{"formula": "V₂Sn₃S₈Se₂", "sg": "P3m1, No. 156", "case": "(0001) biaxial strain, ε = -1.5%", "xc": "PBE+D3(BJ)", "density of states within about 0.4 eV of the Fermi level [states/eV per atom]": 0.394, "spin polarisation near the Fermi level [%]": 68.67, "largest spin moment on one atom [μB]": 1.179, "energy relative to the unstrained cell [meV/atom]": 3.591, "mean in-plane stress, positive in tension [GPa]": -2.076}
{"formula": "Ta₂Nb₂MoWN₆", "sg": "P6̄, No. 174", "xc": "LDA", "density of states within about 0.4 eV of the Fermi level [states/eV per atom]": 0.414}
{"formula": "TiV₃Co₄Si₄", "sg": "Pm, No. 6", "case": "uniaxial strain ε = -0.8% along [100]", "xc": "revTPSS", "density of states within about 0.4 eV of the Fermi level [states/eV per atom]": 0.722}
{"formula": "VPt2Si3", "sg": "Pmc21", "case": "+3% biaxial strain in the (001) plane", "xc": "PBEsol", "density of states within about 0.4 eV of the Fermi level [states/eV per atom]": 0.368}
{"formula": "La₂Ag₃Cu₃Al₄", "sg": "Amm2, No. 38", "case": "uniaxial strain ε = +1.6% along [010]", "xc": "LDA (VWN)", "density of states within about 0.4 eV of the Fermi level [states/eV per atom]": 0.460}
{"formula": "MnFe₂Ru₂Ni₇", "sg": "Pmmm, No. 47", "xc": "LDA", "density of states within about 0.4 eV of the Fermi level [states/eV per atom]": 1.300, "spin polarisation near the Fermi level [%]": -1.05, "largest spin moment on one atom [μB]": 2.647}
{"formula": "ω-WB₂", "xc": "PBE", "density of states within about 0.4 eV of the Fermi level [states/eV per atom]": 0.282}
{"formula": "Hf₂Al₃C₄", "sg": "P6₃/mmc, No. 194", "xc": "r2SCAN", "density of states within about 0.4 eV of the Fermi level [states/eV per atom]": 0.093}
{"formula": "Ta4WS8", "sg": "P-3m1", "xc": "LDA", "density of states within about 0.4 eV of the Fermi level [states/eV per atom]": 0.474}
{"formula": "V₂MoSe₆", "sg": "P4₂/mnm, No. 136", "xc": "LDA+U", "density of states within about 0.4 eV of the Fermi level [states/eV per atom]": 0.597, "spin polarisation near the Fermi level [%]": 9.18, "largest spin moment on one atom [μB]": 1.566}
{"formula": "HfNb3S8", "sg": "P-3m1", "xc": "LDA", "density of states within about 0.4 eV of the Fermi level [states/eV per atom]": 0.463}
{"formula": "TiZr₃S₂Se₆", "sg": "Pm, No. 6", "xc": "PBE+D3(BJ)", "density of states within about 0.4 eV of the Fermi level [states/eV per atom]": 0.174}
{"formula": "Ti₂CoAuP₂", "sg": "Pmn2₁, No. 31", "case": "same cell size and shape as Mn₂CoAuP₂", "xc": "PBE", "density of states within about 0.4 eV of the Fermi level [states/eV per atom]": 0.785}
{"formula": "Ti₅MoC₆", "sg": "C2/m, No. 12", "xc": "PBEsol", "density of states within about 0.4 eV of the Fermi level [states/eV per atom]": 0.283}
{"formula": "Ga₃N₂Sb", "sg": "P3m1, No. 156", "xc": "LDA", "remark": "doubtful", "density of states within about 0.4 eV of the Fermi level [states/eV per atom]": 0.216}
{"formula": "Ta4NbCr3C4", "sg": "Pm", "case": "+3.6% shear strain between [001] and [010]", "xc": "PBEsol", "density of states within about 0.4 eV of the Fermi level [states/eV per atom]": 0.549, "energy relative to the unstrained cell [meV/atom]": 8.369, "shear stress [GPa]": 6.120}